Computed values

Calculations on Ni$_{\mathrm{i}}$ in orthorhombic GeAsSe (No. 52) with r2SCAN+rVV10 with HSE06 band edges (remark: a lower state may be missing; such peaks were too low in GaN) yield an emission peak if radiative (electron capture at charge +1) of 1.09 eV.